When Y2Co2I in P-6m2 is calculated with DFT-r2SCAN, the energy above competing phases is -25 meV/atom and the states at Fermi level is 0.37 per eV per atom.